With HSE06, we obtain for BiSb₇O₁₂ (space group P1) a calculated band-gap energy of 3.14 eV.
With PBEsol, we obtain for MgSe₂ (001) (space group C2/m) (film thickness 9.7 Å) an ionization potential of 5.72 eV.
Calculations on Sr2CaAu (space group Pnma) with r2SCAN+D3(BJ) yield a mean atomic volume of 37.4 Å3/atom.
Calculations on the neutral O interstitial in Ru₃Sc₄Si (space group P4/mmm) (32-atom supercell, referenced to the pure elements) with HSE06 (remark: doubtful: it includes the strain energy of another functional's geometry) yield an E_form of -3.15 eV.